Calculated properties

## sodium bismuth fluoride (NaBiF4) [R-3m], (11-20) surface, 8.0 Å film
DFT-r2SCAN results
electron affinity χ: 1.8 eV